Computed values

When Al_i in wurtzite GaN (P6_3mc) (charge +1) is calculated with GGA-PBEsol (remark: rough, as an atom is too loosely held to be harmonic), the Al–N bond-stretching force constant (3 nearest N neighbours) is 7.7 eV/Å², the bond-stretching force constant k between Al and its 4th closest N atom is 3.1 eV/Å² and the radial force constant of the shortest Al–Ga pair is 14.1 eV/Å².